Simulation summary

Calculations on chemisorbed O on 1 ML Co/Ir(111) strained by -4.8% with PET-MAD (a learned potential) yield an adsorption energy of oxygen at a coverage of 1/4 ML of -4.57 eV, an O adsorption energy (θ = 1/4 → 1/2 ML) of -3.87 eV, a differential O adsorption energy from 1/2 to 1 ML of -3.05 eV and an O–surface stretching frequency at 1/4 ML of 499 cm^-1.